## C13H16Cl2N4O4S (P-1)
r2SCAN+rVV10 results
per-atom electron population of the occupied C(2p) states: 2.7
mean energy of the filled carbon 2p states measured from the valence band edge: -5.29 eV
per-atom electron population of the occupied H(1s) states: 0.7
mean energy of the filled hydrogen 1s states measured from the valence band edge: -5.40 eV
per-atom electron population of the occupied O(2p) states: 4.6
mean energy of the filled oxygen 2p states measured from the valence band edge: -3.78 eV

## hexagonal antiperovskite NaBa3N
r2SCAN+rVV10 results
bulk modulus: 11.8 GPa

## Hf2Ni2Al (P4/mbm)
r2SCAN results
elastic stiffness C11: 231 GPa
elastic stiffness C12: 117 GPa
elastic stiffness C13: 123 GPa
elastic stiffness C33: 221 GPa
elastic stiffness C44: 87.1 GPa
elastic stiffness C66: 78.7 GPa

## MnFeF5 (C2/c)
r2SCAN+U results
logarithmic derivative of the magnetic moment with respect to volume: 0.10
bulk modulus: 83.0 GPa

## La4SiAs2Se (P2/m)
r2SCAN+rVV10 results
R at λ = 450 nm: 32 %
R at λ = 550 nm: 29 %
R at λ = 633 nm: 32 %
R at λ = 650 nm: 32 %

## spinel magnesium thioaluminate
r2SCAN results
energy above the ground-state hull: 19 meV/atom
cohesive energy per atom: 4.34 eV/atom
crystallographic density Dx: 2.60 g/cm³

## Sr5Cr3O12Cl (P63)
r2SCAN+U results
site-projected magnetic moment of Cr: 0.77 Bohr magnetons

## C26H42Si2 (P-1)
r2SCAN+rVV10 results
mean Bader atomic volume of silicon: 4.6 Å^3
mean Bader atomic volume of carbon: 11.8 Å^3
mean Bader atomic volume of hydrogen: 7.1 Å^3

## Ba4Nd2Cu2O9 (P-4n2)
HSE06 results
remark: 4f levels left out
calculated band-gap energy: 3.61 eV

## Cu2ZnTeO6 (C2/c)
r2SCAN+U results
mean Bader effective charge QB of Cu: 1.25 e
mean Bader effective charge QB of Zn: 1.36 e
mean Bader effective charge QB of Te: 3.40 e
mean Bader effective charge QB of O: -1.21 e

## Pd8As2Te (C2/m)
HSE06 results
calculated band-gap energy: 0.00 eV

## SrAlO(BO3) (Pccn)
r2SCAN results
B–O nearest-neighbor distance: 1.36 angstrom
Al–O nearest-neighbor distance: 1.75 angstrom
Sr–O nearest-neighbor distance: 2.48 angstrom

## Ba3Ag9Al2 (Immm)
r2SCAN results
interband part of Im ε(ω) at a photon energy of 3 eV: 5.3
interband part of Im ε(ω) at a photon energy of 5 eV: 4.1

## TaPt2 (Cmcm)
r2SCAN results
per-atom electron population of the occupied Ta(5d) states: 3.8
Ta 5d-band center vs. EF (occupied states): -3.57 eV
per-atom electron population of the occupied Pt(5d) states: 8.9
Pt 5d-band center vs. EF (occupied states): -3.88 eV

## Mg3Hf2TiN6 (C2/m)
r2SCAN shifted to the HSE06 gap results
long-wavelength refractive index: 2.74
electronic part of the relative permittivity (εel): 7.48
refractive index at a wavelength of 589 nm: 2.99
birefringence in the long-wavelength limit: 0.277
Δn(589 nm): 0.372
absorption threshold for vertical transitions at α = 1 μm⁻¹: 2.71 eV

## GdBi3O4Cl4 (Pmm2)
r2SCAN+rVV10 results
per-atom electron population of the occupied Gd(5d) states: 1.2
mean energy of the filled gadolinium 5d states measured from the valence band edge: -2.58 eV
per-atom electron population of the occupied Gd(4f) states: 7.1
mean energy of the filled gadolinium 4f states measured from the valence band edge: -2.97 eV
per-atom electron population of the occupied Bi(6s) states: 1.8
mean energy of the filled bismuth 6s states measured from the valence band edge: -8.01 eV